First-principles data

| Crystal | Case | Theory | Electronic energy of the S = 3/2 state relative to the S = 1/2 state [eV] |
|---|---|---|---|
| gaseous RhMe⁺ | doublet, cation of: methylrhodium | PBE0-D3(BJ)//ωB97X-D3(BJ) | 0.18 |
| gaseous RuH4⁺ | doublet, rearranged, cation of: ruthenium tetrahydride | PBE0-D3(BJ)//ωB97X-D3(BJ) | 0.14 |